At the r2SCAN level, a Nb(Ta)× center in tetragonal TaNbPd (P4/nmm) (24-atom cell) shows a density of states within about 0.4 eV of the Fermi level of 0.740 states/eV per atom.